First-principles data

compound; space group; case; method; largest long-lived d-shell local moment in the paramagnetic state [Bohr magnetons]; max. d-shell μ_inst [Bohr magnetons]
diiron silicide (Fe2Si); P-3m1, No. 164; (0001) plane strained biaxially by -1%; PBEsol+DMFT; 2.279; 2.557